Calculated properties

[HISS] nitrogen vacancy with S added, close to the interface between SiO2 and Si3N4, in the amorphous SiO2, 1.1 Å away from interface 1 (remark: one site in one model; the same calculation in HSE06 missed its lab check): transition level above valence band of amorphous Si3N4 (+1/-1) = 3.26 eV